Simulation summary

crystal	symmetry	case	functional	density of states within about 0.2 eV of the Fermi level [states/eV per atom]	energy relative to the unstrained cell [meV/atom]	mean in-plane stress, positive in tension [GPa]
Pt₈Sn	I4/mmm	ε_biax = -0.8% in the (110) plane	r²SCAN	0.957	1.555	-1.875